Calculated properties

Crystal  Case  Method  Remark  Result
bare Ru(0001) versus amorphous HfO2 with 6.7 OH per nm²  initial uptake of bis(ethylcyclopentadienyl)ruthenium after the inhibitor (dimethylamino)trimethylsilane (100 Pa; a layer with a one-molecule gap in each cell wherever it stays), precursor at 10 Pa  transition-state theory on r2SCAN+rVV10 (no better than guessing on published processes)  this method missed its lab check on sticking probabilities; first steps on ideal surfaces, not a film's selectivity; one patch of a glass that a learned potential made; this approach missed its lab check on selectivity; uptake on HfO2 is rough; uptake on Ru(0001) may be too high  lg of the substrate-to-substrate uptake rate ratio, Ru(0001) divided by HfO₂, T = 150 °C 22.6; lg of the substrate-to-substrate uptake rate ratio, Ru(0001) divided by HfO₂, T = 250 °C 19.4
CsCl-type ScPd  -  RPBE + Boltzmann transport with electron-phonon scattering  the same calculation in r2SCAN missed its lab check on Hall coefficients for a constant mean free path; the phonons aren't converged  ordinary low-field Hall coefficient R_H at 295 K (negative for electrons) -0.348 ×10⁻¹⁰ m³/C; Hall mobility limited by electron-phonon scattering at T = 295 K 3.3 cm²/(V s)
low-density amorphous InGaZnO₄ (4.75 g/cm³)  Zn atom (bonded to 4 O; 2.56 Å from the defect) at interstitial H (charge -1; as a hydroxyl; nearest metals Zn at 2.6 Å, In at 2.8 Å, In at 2.8 Å, Zn at 2.9 Å and Zn at 3.1 Å)  r²SCAN  not checked against measurements; a learned potential made the glass; it may ionize in a larger cell; metals trap two of the electrons, and in HSE06 such forms are almost never as stable as charge +1; without the cell's charged background, about 0.2 eV higher per unit of positive charge; with the core hole its sign may differ  initial-state Zn 1s core-level shift (CLS) from the mean Zn binding energy in the defect-free film -0.21 eV; initial-state Zn 1s core-level binding energy shift relative to the same atom in the defect-free structure -0.06 eV
4H-SiC  Coᵢ, total spin moment of 2 μB in the +1 charge state and 1 μB in the 0 charge state, with a metastable structure in the 0 charge state  HISS  one charge is never the lowest (negative U); a lower electronic state was found; one vibration describes it poorly; such barriers missed their lab check, and real ones can be far lower  classical thermal barrier for electron capture from the 1D configuration-coordinate model, starting charge state +1 0.05 eV; activation barrier for capture of an electron at charge +1, Marcus model 0.03 eV; Marcus activation energy for hole capture by the defect in charge state 0 0.75 eV